First-principles data

tetragonal LaNi2P2(100) surface [I4/mmm], slab thickness = 6.0 Å; DFT-PBE; WF 3.85 eV
B2 RhAl [Pm-3m], (110) surface, 10.6 Å film; DFT-PBE; WF 4.85 eV